Calculated properties

ordered Hf0.5Zr0.5VS4 (C2/m, No. 12) was studied in rVV10, where its formation energy equals -1.27 eV per atom.
ordered CaSe0.25Te0.75 (Cmmm, No. 65) was studied in GGA-PBEsol, where its formation energy equals -1.74 eV per atom.
Within SCAN+rVV10, ordered Pt3Al0.5In0.5 (Fm-3m, No. 225) is found to have a formation energy of -0.62 eV per atom.
Within GGA-PBEsol, Co2RhNiAgAl5 (Amm2) is found to have a formation energy of -0.57 eV per atom.